La2O (P4/mmm), (1 1 0) surface plane, d_slab = 7.7 Å
functional: r²SCAN+SOC
remark: doubtful: it includes the strain energy of another functional's geometry
specific surface energy: 0.7 J m⁻²

In2PBi (I-42d), (1 1 0) surface plane, d_slab = 8.9 Å
functional: HSE06 hybrid DFT
remark: doubtful: it includes the strain energy of another functional's geometry
specific surface energy: 0.4 J m⁻²

CoPt2Ge4 (C2/m), (1 1 0) surface plane, d_slab = 9.5 Å
functional: r2SCAN meta-GGA
specific surface energy: 1.2 J m⁻²

UFe2Si2 (I4/mmm), (1 0 0) surface plane, d_slab = 3.9 Å
functional: DFT (PBEsol)
remark: doubtful
specific surface energy: 1.9 J m⁻²

HfPtAl (P-62m), (10-10) surface plane, d_slab = 18.4 Å
functional: r2SCAN meta-GGA
specific surface energy: 2.2 J m⁻²

Mn3Fe3Co (R3m), (11-20) surface plane, d_slab = 6.1 Å
functional: PET-OMat-S (machine-learned potential)
remark: not the ground state
specific surface energy: 2.6 J m⁻²

Fe2Pd8Ag (C2/m), (1 0 0) surface plane, d_slab = 6.6 Å
functional: PBEsol+SOC
specific surface energy: 2.1 J m⁻²

BeTl2SiTe4 (I-42m), (100) surface, 8.3 Å film
functional: PET-OMat-S (machine-learned potential)
specific surface energy: 0.1 J m⁻²